DFT results

With r2SCAN with half a core hole, we obtain for an O atom (neighbours Ga at 1.86 Å (which has 4 O), Ga at 1.86 Å (4 O), In at 2.13 Å (5 O)) in non-crystalline In-Ga oxide of metal composition In:Ga = 1:5 (no defects, quench #3, broadening = 1 eV, energy calibrated to expt. ZnO peak) (remark: such values missed their lab check; a learned potential made the glass) an onset energy of the oxygen K-edge NEXAFS spectrum at the 0.25 Mb level of 532.69 eV, an absorption-weighted mean photon energy ⟨E⟩ at the O K edge from 528 to 548 eV of 538.94 eV, a 1st peak energy in O K-XANES (of 2 peaks) of 536.9 eV and a hν at the 2nd of 2 O K-edge absorption maxima of 539.8 eV.
Calculations on an O atom (neighbours Ga at 1.88 Å (which has 4 O), Ga at 1.91 Å (4 O), Zn at 2.06 Å (4 O), Zn at 2.40 Å (4 O); 2.29 Å from the defect) at an O vacancy (charge 0; the missing O was bonded to 1 In, 1 Ga and 1 Zn; nearest metals Zn at 2.2 Å, In at 2.2 Å, Ga at 2.6 Å, Zn at 3.2 Å and Zn at 3.3 Å) in amorphous InGaZnO4 with a low mass density of 5.53 g cm⁻³ (1 eV broadening applied, energy calibrant: measured ZnO peak) with r2SCAN with half a core hole (remark: such values missed their lab check; a learned potential made the glass; it may ionize in a larger cell) yield an onset energy of the oxygen K-edge NEXAFS spectrum at the 0.25 Mb level of 532.74 eV, an absorption-weighted mean photon energy ⟨E⟩ at the O K edge from 528 to 548 eV of 538.55 eV, a 1st peak energy in O K-XANES (of 2 peaks) of 535.7 eV and a hν at the 2nd of 2 O K-edge absorption maxima of 545.9 eV.